Simulation summary

[r2SCAN+rVV10] tetragonal LiVF4 (I41md, no. 109): magnetic moment = 0.33 Bohr magnetons per atom
[r2SCAN+U] monoclinic KMn5O10 (C2/m, no. 12) (remark: the magnetic order is undecided): magnetic moment = 0.50 Bohr magnetons per atom
[r2SCAN+rVV10] Rb3Au2Cl (Cmcm): magnetic moment = 0.00 Bohr magnetons per atom
[GGA-PBE] orthorhombic ordered Cs1.5KNa0.5Sb (Pmc21, no. 26): magnetic moment = 0.00 Bohr magnetons per atom
[r²SCAN] hexagonal CsTaTe3 (P63/mmc, no. 194): magnetic moment = 0.00 Bohr magnetons per atom
[r2SCAN+D4] LuAgOSe (P4bm): magnetic moment = 0.00 Bohr magnetons per atom
[GGA-PBE] cubic Mg3RuP2 (Pn-3m, no. 224): magnetic moment = 0.00 Bohr magnetons per atom
[GGA-PBE] orthorhombic Cs2SrPt2 (Ibam, no. 72): magnetic moment = 0.00 Bohr magnetons per atom
[r2SCAN+rVV10] monoclinic W3TeSe2S3 (P21, no. 4): magnetic moment = 0.00 Bohr magnetons per atom
[r²SCAN] CaYO(BO3) (Pnma): magnetic moment = 0.00 Bohr magnetons per atom
[r²SCAN] Hf2Pd2Sn (P4/mbm): magnetic moment = 0.00 Bohr magnetons per atom
[r²SCAN] tetragonal Hf2FeSi2 (P4/mbm, no. 127): magnetic moment = 0.00 Bohr magnetons per atom
[r2SCAN+rVV10] hexagonal ordered Rb0.25Li0.75Br (P63mc, no. 186): magnetic moment = 0.00 Bohr magnetons per atom
[GGA-PBE] tetragonal B2O3 (I-42d, no. 122): magnetic moment = 0.00 Bohr magnetons per atom
[r2SCAN+rVV10] tetragonal TeO2 (P42/ncm, no. 138): magnetic moment = 0.00 Bohr magnetons per atom
[HSE] tetragonal AgGaS2 (P-4m2, no. 115): magnetic moment = 0.00 Bohr magnetons per atom